{"formula": "BeCu2Br2Cl2", "sg": "Fmm2", "xc": "PBEsol", "speed of sound (longitudinal, polycrystalline) [km s⁻¹]": 3.491, "transverse sound velocity v_t of the polycrystalline aggregate [km s⁻¹]": 1.837, "elastic Debye temperature θ_D [K]": 221.3}